Computed values

2H-tungsten ditelluride, uniaxial [112̄0] strain of +0.75% | HSE06 | computed band gap 1.2 eV; vs lab value: WTe2 (1T', 6-layer polytype): band gap 0.06 eV (quantum spin Hall monolayer on bilayer graphene/6H-SiC, ARPES)
Cs₄Ag₂PBi (#38) | r2SCAN | atomic volume 40 Å^3/atom
HgZnTe2 (P63mc) | PBEsol | elastic stiffness c44 15.27 GPa | isotropic Poisson ratio (VRH) 0.332 | polycrystalline longitudinal elastic wave velocity vl 3.109 km/s | speed of sound (shear waves, polycrystal) 1.561 km/s | Debye temperature (elastic) 165.6 K
MgZr₂Pt₉ (#123), +2% (110) biaxial strain | r2SCAN | strain perpendicular to the (110) plane -1.486 %
MgAl (#12), in the MgGa lattice | TPSS | DOS near EF (about ±0.2 eV) 0.446 states/eV per atom
BeZn₂Te₂Se (#8) | PET-MAD-S 1.6 (machine-learned potential) | G_VRH 30.01 GPa | aggregate Young's modulus Y (VRH) 75.81 GPa | isotropic Poisson ratio (VRH) 0.263 | polycrystalline longitudinal elastic wave velocity vl 4.186 km/s | speed of sound (shear waves, polycrystal) 2.374 km/s | Debye temperature (elastic) 270.1 K
Mo2Co3Ag2 (R3m) | MACE-MPA-0 (machine-learned potential) | elastic stiffness c44 42.55 GPa | isotropic Poisson ratio (VRH) 0.370 | polycrystalline longitudinal elastic wave velocity vl 4.725 km/s | speed of sound (shear waves, polycrystal) 2.143 km/s | Debye temperature (elastic) 295.8 K
MgZnPb (#194) | r2SCAN+SOC | DOS near EF (about ±0.2 eV) 0.322 states/eV per atom
Mn₄NiC₂As (#187) | PBEsol | atomic volume 10 Å^3/atom
MgCdHg2Te4 (P3m1) | TASK | me* 0.07 m0
Ni2Au3CuSn6 (P-31m) | MS2 (remark: doubtful: the average over energy may be far from the value at the Fermi level itself, and can even change the other way) | DOS near EF (about ±0.4 eV) 0.389 states/eV per atom
NiLi₈ (#139) | r2SCAN | ΔHf 0.1 eV/atom
NiSn4 (P3121) | PET-OMat-S (machine-learned potential) | compression modulus 58 GPa
HgBe₇S₅Se₃ (#156) | WC | atomic volume 16 Å^3/atom
Y₃CoTe (#11), +1.5% shear, axes [010] and [100] | HSE12s | computed band gap 0.0 eV
Sr₂Au₂Bi (#65) | MACE-MPA-0 (machine-learned potential) | ΔHf -0.8 eV/atom
Ti6Sb2O (C2/m) | SevenNet-0 (machine-learned potential) | ΔHf -0.8 eV/atom
CBrN (Pmmn) | r2SCAN-L | computed band gap 4.8 eV
cubic barium titanate, -2.4% (001) biaxial strain | LDA (remark: doubtful) | hole conductivity effective mass (directional harmonic mean) 1.124 m0
KLaO2 (P63/mmc), at 10 GPa | HSE06+BSE (remark: doubtful) | binding energy of the first direct exciton 0.629 eV | refractive index at 589 nm including excitonic effects 2.009
CaNb₂O₅ (#59) | BEEF-vdW (remark: doubtful: it includes the strain energy of another functional's geometry) | ΔHf -2.7 eV/atom
Ti₂AlRuN₄ (#187) | LDA (remark: doubtful: it includes the strain energy of another functional's geometry) | ΔHf -1.1 eV/atom
BaPdSn3 (I4mm) | MS1 | DOS near EF (about ±0.2 eV) 0.354 states/eV per atom
Cs₂KCrF₆ (#225) | MACE-MPA-0 (machine-learned potential) | compression modulus 26 GPa